Simulation summary

We ran PBEsol on Li₂BaGeO₄ in I-42m (remark: doubtful) and found that its hole eff. mass (directional harmonic avg.) is 1.163 m_0.
When SrLaCuSe₃ in P2₁/m is calculated with r2SCAN+SOC (remark: doubtful), the hole eff. mass (directional harmonic avg.) is 1.038 m_0.
We ran SCAN+rVV10 on Cs2SnBr2Cl2I2 in Fmmm (remark: doubtful) and found that its hole eff. mass (directional harmonic avg.) is 1.074 m_0.
When a sheet of Bi2PoSe2 in R3m (1 layer) is calculated with vdW-DF-C09, the hole eff. mass (directional harmonic avg.) is 0.484 m_0.
When Sc3NO3 in P21/m is calculated with r2SCAN+D3(BJ)-ATM, the hole eff. mass (directional harmonic avg.) is 1.188 m_0.
We ran PBEsol on Ca₂PbBr₆ in P-31m and found that its hole eff. mass (directional harmonic avg.) is 0.664 m_0, its Hill shear modulus is 9.56 GPa, its modulus of elasticity (Hill average) is 25.63 GPa, its elastic stiffness constant C11 is 39.89 GPa and its elastic stiffness constant C12 is 22.38 GPa.
When GaBN₂ in Amm2 is calculated with LDA, the hole eff. mass (directional harmonic avg.) is 1.600 m_0.
We ran HISS on Mg2Zn3S4Se in Imm2 (remark: doubtful) and found that its hole eff. mass (directional harmonic avg.) is 0.583 m_0.
We ran r2SCAN+D4 on FrNa2P in Pmmn and found that its hole eff. mass (directional harmonic avg.) is 1.220 m_0.
When In₃Bi₃TeSe₅ in Cm is calculated with r²SCAN, the hole eff. mass (directional harmonic avg.) is 0.508 m_0, the Hill shear modulus is 9.46 GPa, the modulus of elasticity (Hill average) is 24.97 GPa, the highest phonon frequency at q = 0 for the cell used in the calculation is 153.7 1/cm, the energy of mixing ΔE_mix (reference states: InBiTe₂ and InBiSe₂, both in space group R3m) is 7.734 meV/atom and the Poisson's ratio (Voigt–Reuss–Hill average) is 0.320.
We ran PBEsol on K₂MnI₅ in I4mm and found that its hole eff. mass (directional harmonic avg.) is 0.898 m_0, its elastic stiffness constant C11 is 18.50 GPa, its elastic stiffness constant C12 is 13.44 GPa, its elastic stiffness constant C13 is 9.90 GPa, its elastic stiffness constant C33 is 11.24 GPa and its elastic stiffness constant C44 is -1.17 GPa.
We ran HLE16 on Cs₂TlAs in Amm2 and found that its hole eff. mass (directional harmonic avg.) is 2.786 m_0.
When Hf₂FePtSb₂ in I-42d is calculated with PBEsol, the hole eff. mass (directional harmonic avg.) is 1.177 m_0, the Hill shear modulus is 74.03 GPa, the modulus of elasticity (Hill average) is 191.5 GPa, the elastic stiffness constant C11 is 252.3 GPa and the elastic stiffness constant C12 is 109.5 GPa.
We ran PBEsol on BiNbO₄ in I4₁/a and found that its hole eff. mass (directional harmonic avg.) is 1.259 m_0.
When Zr3Ni4BiAsSb2 in I222 is calculated with GAM, the hole eff. mass (directional harmonic avg.) is 0.566 m_0 and the energy of mixing ΔE_mix (reference states: Zr₃Ni₄Bi₂Sb₂ and Zr₃Ni₄As₂Sb₂, both in space group I-42m) is 13.20 meV/atom.
We ran r²SCAN on MgZn₃Si₄N₈ in C2 and found that its hole eff. mass (directional harmonic avg.) is 1.541 m_0 and its energy of mixing ΔE_mix (reference states: ZnSiN₂ and MgSiN₂, both in space group I-42d) is -1.889 meV/atom.